- α-cristobalite SiO2(101) with 4.9 single silanols per nm², reaction O-HfI3* + H → O-HfI2* + HI (ligand's removal by a hydrogen atom; following O-H* + HfI4 → O-HfI3* + HI; the grafted Hf is bonded to one O and one OH of the surface), 1.63 nm² cell: r²SCAN+rVV10 (remark: not checked against measurements; no saddle was found) activation barrier (from the start of the path) 0.00 eV, overall barrier (largest rise from any state to a later one, desorption included) 0.80 eV
- otherwise H-saturated Si(001)(2×1), reaction H2O(g) → OH* + H* (dissociative adsorption) at neighbouring atoms of two dimers in one row (bare Si and bare Si), surface supercell of 2.36 nm²: r²SCAN+rVV10 (remark: this method missed its lab check on barriers) activation barrier (from the adsorbed state) 0.04 eV, transition-state energy (relative to the separated reactants) -0.65 eV, reverse barrier 2.24 eV